Computed values

## Fe6TeSe5 (space group No. 146)
GGA-PBE results
largest spin moment on one atom: 2.795 μB

## RuAlLa (space group No. 74), (001) plane strained biaxially by +2.25%
WC results
density of states within about 0.2 eV of the Fermi level: 0.634 states/eV per atom

## Hf2CN (space group R-3m)
optB88-vdW results
density of states within about 0.2 eV of the Fermi level: 0.216 states/eV per atom
mean Fermi velocity: 9.312 10⁵ m/s

## rock-salt AgF (space group Fm-3m), +1% biaxial strain in the (110) plane
GGA-PBE results
mean Fermi velocity: 2.160 10⁵ m/s

## NiCoCaAs2 (space group No. 119)
AM05 results
density of states within about 0.2 eV of the Fermi level: 0.819 states/eV per atom
spin polarisation near the Fermi level: -33.01 %
largest spin moment on one atom: 0.625 μB

## ordered Ga0.4Al0.6P0.2Sb0.8 (space group No. 160)
LDA results
remark: doubtful: the gap is so narrow that the bands may be crossed or inverted
computed band gap: 0.1 eV

## rutile TiO2, 6 GPa
GGA-PBE results
change in volume: -2.718 %

## Mg3Se2S (space group Cmc21), +0.5% biaxial strain in the (010) plane
GGA-PBEsol results
hole mass (harmonic mean over directions): 0.616 m_e
energy relative to the unstrained cell: 0.241 meV/atom
mean in-plane stress, positive in tension: 0.327 GPa